Within PBEsol ΔSCF on r2SCAN+rVV10 geometries, a C atom (in C3H7Cl2HfO; bonded to H, O and 2 C) of the adsorbed product of the step O-HfCl3* + iPrOH → O-HfCl2(OiPr)* + HCl (earlier: HfCl4 binds at O-H and loses Cl as HCl) on hydroxylated α-cristobalite SiO₂(101) (single silanols, 4.9 OH/nm²) (coverage = 0.61/nm2) (remark: its lab check passed, but had no case like this; the product may have lower forms) is found to have a C 1s BE (vs. E_vac of the adsorbate-free surface, one-point calibration to experiment) of 291.98 eV.
An O atom (bonded to 1 In, 1 Ga and 1 Zn; 3.04 Å from the defect) at an O vacancy (charge +2; the missing O was bonded to 2 In and 1 Ga; nearest metals In at 2.3 Å, In at 2.5 Å, Ga at 3.0 Å, In at 3.2 Å and Ga at 3.4 Å) in am-InGaZnO₄ was studied in HSE06 on r2SCAN geometries (remark: such values missed their lab check; a learned potential made the glass), where its C_Q (e²qQ/h) of ¹⁷O equals 5.24 MHz.